First-principles data

Within PET-MAD, on structures that it relaxed and DFT didn't, the (0001) face of trigonal Y2CdGa3Ge (space group P-3m1) (remark: on (0001), O next to Cd, H to Ge) is found to have an energy of H2O's fragments side by side by a learned potential, which relaxed the structures of -0.29 eV.